We ran r2SCAN on tetragonal Y2CuZn in P4/mmm and found that its computed bandgap is 0.0 eV.
We ran HISS on tetragonal Cs2SeI4 in I4/mmm and found that its computed bandgap is 3.0 eV.